Simulation summary

GeBiSbSe4, sheet, -1.2% biaxial strain in its plane by PBEsol (remark: doubtful) => valence band maximum below the vacuum level 5.5 eV
MoSe2, sheet by PBE => valence band maximum below the vacuum level 5.3 eV
As4SSe5, sheet by HSE06@PBE => valence band maximum below the vacuum level 5.5 eV
BiIn2SbTe6, sheet, -2% uniaxial strain along a shortest lattice vector by PBE (remark: doubtful) => valence band maximum below the vacuum level 5.1 eV